First-principles data

Within revTPSS, LaScSi2O7 [C2] (remark: doubtful: it includes the strain energy of another functional's geometry) is found to have a ΔEf of -3.20 eV/atom.